{"formula": "MeSO3H adsorbed on W(110), with half a layer of O in threefold hollows (2×1)", "case": "coverage 0.88 per nm², intact", "xc": "vdW-DF2", "remark": "at best metastable, as a reacted form is lower in r2SCAN+rVV10", "minimum O-W distance between adsorbate O and surface W [Å]": 2.39}
{"formula": "RuCpEt(CO)2 adsorbed on bare monoclinic WO3(001)", "case": "coverage 0.92 per nm², intact", "xc": "r2SCAN+rVV10", "minimum O-W distance between adsorbate O and surface W [Å]": 2.47, "maximum change in Ru–C bond length upon adsorption [Å]": -0.024, "maximum change in C–O bond length upon adsorption [Å]": 0.018}